Compound	Symmetry	System	Functional	Remark	Volume per atom [Å3/atom]
BaCsCl3	P4/mbm	-	BEEF-vdW	-	42.2
VLiF6	C2/m	+2.4% strain applied along the [001] axis	PBEsol	doubtful: two programs disagree under PBEsol	13.9
MoV5	C2/m	-	HISS	doubtful: it relaxed to a cell whose proportions differ from the given one's by over 8%	13.4
Co3FeS4	I-42m	-	LDA	doubtful	14.6
ZrOTe	P4/nmm	-	MN15	-	19.8
In5AuLa	P4/mmm	-	HSE06	-	25.6
Sr2Cu2Al	Immm	-	HSE06	-	25.8
PtSe	R3m	(0001) plane strained biaxially by +3%	HSE06	-	19.5